First-principles data

Task: estimate the r2SCAN result for tetragonal CePd₂Ga₂ in P4/nmm.
Answer: ΔH<sub>f</sub> -0.8 eV atom⁻¹

Q: What does r2SCAN give for YSc<sub>2</sub>Cu<sub>9</sub> in R-3m?
A: The ε<sub>2</sub>^inter(0.5 eV) is 121, the ε<sub>2</sub>^inter(0.75 eV) is 58, the ε<sub>2</sub>^inter(1 eV) is 36, the ε<sub>2</sub>^inter(1.25 eV) is 25, the ε<sub>2</sub>^inter(1.5 eV) is 19 and the ε<sub>2</sub>^inter(2 eV) is 11.

Task: estimate the r2SCAN+U+rVV10 result for V<sub>3</sub>SBr<sub>4</sub>Cl<sub>3</sub> in Cm.
Answer: in-plane electron effective mass 47 mₑ, electron density-of-states effective mass 10 mₑ, conduction-band effective DOS at room temperature 7.9e+20 cm^-3, separation between the lowest conduction band and the next one of the same spin 0.01 eV, hole eff. mass 8.3 mₑ and in-plane effective mass of holes 17 mₑ

Task: estimate the r2SCAN result for LiCaSb in Pnma.
Answer: bulk-to-shear modulus ratio 1.29, longitudinal elastic wave velocity (v<sub>l</sub>) 4.51 km/s, transverse speed of sound 2.78 km/s, mean sound velocity v<sub>m</sub> 3.07 km/s, θ<sub>Debye</sub> 314 K and κ<sub>L</sub>,min 0.66 W m-1 K-1

Task: estimate the HSE06 result for tetragonal Ca₃CdON₂ in P4/mmm.
Answer: calculated E<sub>g</sub> (direct) 1.72 eV and bandgap calculated with spin–orbit coupling (SOC) 0.65 eV

Task: estimate the r2SCAN+rVV10 result for YInSeS in P-6m2.
Answer: m* of holes parallel to the (001) plane 0.48 mₑ and hole effective mass along c 0.17 mₑ

Q: What does r2SCAN give for W<sub>3</sub>IrB<sub>3</sub> in Cmcm?
A: The calculated E<sub>g</sub> is 0.0 eV.

Task: estimate the r2SCAN result for SrMg<sub>9</sub>Pd<sub>2</sub> in I4<sub>1</sub>/amd.
Answer: volume 22 Å³/atom

Q: What does r2SCAN+rVV10 give for C<sub>10</sub>H<sub>16</sub>Cl<sub>5</sub>Cu<sub>3</sub>N<sub>4</sub>Se<sub>2</sub> in C2/c?
A: The ΔH<sub>f</sub> is -0.2 eV atom⁻¹.

Task: estimate the r2SCAN+U result for NiPdIrO<sub>6</sub> in P-31c.
Answer: absolute difference between majority- and minority-spin VBM energies 0.02 eV and onset of opposite-spin states above the bottom of the conduction band 1.56 eV

Q: What does r2SCAN+rVV10 give for KTcCl<sub>5</sub> in P-1?
A: The magnetic moment per atom is 0.0 μ_B/atom.

Task: estimate the r2SCAN result for IrAgB in Fdd2.
Answer: reflectance at 450 nm 47 %, reflectance at 550 nm 48 %, reflectance at 633 nm 49 % and reflectance at 650 nm 49 %